Compound & Space group & Case & Theory & Remark & Result \\
\hline
titanium dioxide (TiO$_2$) & P4$_2$/mnm & rutile-type, [001] uniaxial tension, all other stress components relaxed & r²SCAN & past the first instability in r2SCAN & dilatation at 30% applied strain in tension 12.0 %; dilatation at 32.5% applied strain in tension 13.5 %; dilatation at 35% applied strain in tension 15.1 %; dilatation at 37.5% applied strain in tension 16.7 %; dilatation at 40% applied strain in tension 18.4 %; dilatation at 42.5% applied strain in tension 20.2 % \\
indium arsenide (InAs) & F$\bar{4}$3m & (111) biaxial tension, equal in-plane strains, zero out-of-plane normal stress & r²SCAN & - & ΔV/V$_0$ at 0.8% biaxial strain 1.1 %; ΔV/V$_0$ at 2% biaxial strain 2.8 %; ΔV/V$_0$ at 4% biaxial strain 5.8 %; ΔV/V$_0$ at 6% biaxial strain 8.8 %; ΔV/V$_0$ at 8% biaxial strain 11.9 %; ΔV/V$_0$ at 10% biaxial strain 15.0 % \\
Mo & Im-3m & ordered alloy with Al on 1 of 16 Mo sites, neutral Mo15Al cell of symmetry Pm-3m, in tension along [100], other stresses relaxed & r²SCAN & - & dilatation at 13.6% applied strain in tension 5.0 %; dilatation at 15% applied strain in tension 5.2 %; dilatation at 17.5% applied strain in tension 5.1 % \\
cadmium sulfide (CdS) & P6$_3$mc & wurtzite phase, under uniaxial tensile stress in the [2$\bar{1}$$\bar{1}$0] direction & r²SCAN & - & dilatation at 1% applied strain in tension 0.3 %; dilatation at 2.5% applied strain in tension 0.6 %; dilatation at 5% applied strain in tension 1.0 %; dilatation at 7.5% applied strain in tension 1.1 %; dilatation at 10% applied strain in tension 1.1 %; dilatation at 12.5% applied strain in tension 0.7 % \\
tin disulfide (SnS$_2$) & P$\bar{3}$m1 & 1T polytype, pulled in tension in the [0001] direction, other stresses relaxed & r2SCAN+rVV10 & - & dilatation at 1% applied strain in tension 0.9 %; dilatation at 2.5% applied strain in tension 2.2 %; dilatation at 5% applied strain in tension 4.5 %; dilatation at 7.5% applied strain in tension 6.9 %; dilatation at 8.8% applied strain in tension 8.1 %; dilatation at 9.4% applied strain in tension 8.7 % \\
indium phosphide (InP) & F$\bar{4}$3m & ordered alloy with aluminum at a site fraction x = 1/8 on the indium sublattice, F$\bar{4}$3m In$_7$AlP$_8$ cell, zero net charge, (111)[11$\bar{2}$] shear deformation with all other strains free to relax & r²SCAN & - & shear-induced dilatation at 21% shear strain -1.4 %; shear-induced dilatation at 24.5% shear strain -2.0 %; shear-induced dilatation at 28% shear strain -2.7 %; shear-induced dilatation at 31.5% shear strain -3.4 %; shear-induced dilatation at 35% shear strain -4.3 %; shear-induced dilatation at 38.5% shear strain -5.2 % \\
rhodium (Rh) & Fm$\bar{3}$m & compression ∥ [110], all other σ$_{ij}$ = 0 & r²SCAN & past the first instability in r2SCAN & (V − V$_0$)/V$_0$ at 19% strain in compression 0.1 %; (V − V$_0$)/V$_0$ at 20% strain in compression 0.9 %; (V − V$_0$)/V$_0$ at 22% strain in compression 1.8 % \\
Rh$_2$Si & Pnma & Co$_2$Si-type, b < a < c, uniaxial tension along [100], all other stress components relaxed & r²SCAN & - & dilatation at 15% applied strain in tension 3.9 %; dilatation at 17.5% applied strain in tension 4.7 %; dilatation at 18.8% applied strain in tension 5.1 %; dilatation at 20% applied strain in tension 5.6 %; dilatation at 22.5% applied strain in tension 6.6 % \\
Ni2Si & Pnma & Co2Si-type structure, axes b < a < c, in tension along [100], other stresses relaxed & r²SCAN & - & dilatation at 1% applied strain in tension 0.4 %; dilatation at 2.5% applied strain in tension 1.0 %; dilatation at 3.8% applied strain in tension 1.5 %; dilatation at 4.4% applied strain in tension 1.7 %; dilatation at 5% applied strain in tension 1.9 %; dilatation at 6.2% applied strain in tension 2.3 % \\